Simulation summary

According to HSE06 hybrid DFT, substitutional Hf on the W site next to Se vacancy in freestanding 2H-WSe2 monolayer (remark: not checked against measurements) has an E_bind (neutral defects, positive means attraction) of 0.17 eV. At the HSE06 hybrid DFT level, Ge-substituted h-BN monolayer with an adjacent V_N, Ge on the B sublattice, free-standing (remark: not checked against measurements) shows an E_bind (neutral defects, positive means attraction) of 4.45 eV. At the HSE06 hybrid DFT level, coplanar Mo_S–V_S defect pair in 2D 2H-MoS2 (free-standing monolayer) (remark: not checked against measurements) shows an E_bind (neutral defects, positive means attraction) of 0.40 eV. According to HSE06 hybrid DFT, coplanar P_S–V_S defect pair in 2D 2H-WS2 (free-standing monolayer) (remark: not checked against measurements) has an E_bind (neutral defects, positive means attraction) of 0.13 eV.